r2SCAN run on Pt₂S₂SeSnTe₃, free-standing 2D crystal, -1.2% uniaxial strain along a shortest lattice vector finished: energy relative to the unstrained structure = 1.375 meV atom⁻¹, σ2D (uniaxial, tensile positive) = -0.849 N/m
Stillinger-Weber (force field) run on CdS₃Zn₂ [P3m1, no. 156], +3% uniaxial strain along [11-20], other dimensions held finished: energy relative to the unstrained structure = 8.256 meV atom⁻¹, uniaxial stress (+ tensile, − compressive) = 4.087 GPa
MACE-MPA-0 (machine-learned potential) run on Ge₂SiSn [R3̄m, no. 166], +1.5% biaxial strain in the (0001) plane finished: energy relative to the unstrained structure = 3.675 meV atom⁻¹, average in-plane stress (tensile positive) = 1.529 GPa
PET-MAD-S 1.6 (machine-learned potential) run on AlGa₂InP₄ [Cm, no. 8], -1% biaxial strain in the (010) plane finished: energy relative to the unstrained structure = 2.228 meV atom⁻¹, average in-plane stress (tensile positive) = -1.649 GPa
PBE+D2 run on Mo2S2SeTe [P3m1], -2% uniaxial strain along [0001] finished: energy relative to the unstrained structure = 1.539 meV atom⁻¹, uniaxial stress (+ tensile, − compressive) = -1.427 GPa
EAM (force field) run on hexagonal Mg2Ni [P6222], +1.2% biaxial strain in the (10-10) plane finished: energy relative to the unstrained structure = 1.278 meV atom⁻¹, average in-plane stress (tensile positive) = 0.868 GPa
PBEsol run on CsCl-type MgPd, +3% uniaxial strain along [001] (remark: doubtful) finished: energy relative to the unstrained structure = -3.356 meV atom⁻¹
r2SCAN+D3(BJ) run on Bi₂Cl₈Hg₃S₂ [C2/m, no. 12], -2% biaxial strain in the (001) plane finished: energy relative to the unstrained structure = 3.888 meV atom⁻¹, average in-plane stress (tensile positive) = -1.101 GPa
PET-OMat-S (machine-learned potential) run on BCl₂KO₃Zn₂ [R32, no. 155], +0.8% biaxial strain in the (0001) plane finished: energy relative to the unstrained structure = 0.829 meV atom⁻¹, average in-plane stress (tensile positive) = 0.776 GPa
PBEsol run on Co₂GeSi [P2₁, no. 4], -0.5% biaxial strain in the (001) plane finished: energy relative to the unstrained structure = 0.713 meV atom⁻¹, average in-plane stress (tensile positive) = -1.824 GPa
LDA run on carbon, free-standing 2D crystal, +1% uniaxial strain in its plane, at right angles to a shortest lattice vector (remark: doubtful: the k-mesh, or the interpolation on it, may be too coarse) finished: energy relative to the unstrained structure = 2.024 meV atom⁻¹, σ2D (uniaxial, tensile positive) = 2.991 N/m
MACE-MPA-0 (machine-learned potential) run on cubic pyrochlore scandium pyrogermanate, +0.8% biaxial strain in the (111) plane finished: energy relative to the unstrained structure = 1.357 meV atom⁻¹, average in-plane stress (tensile positive) = 2.592 GPa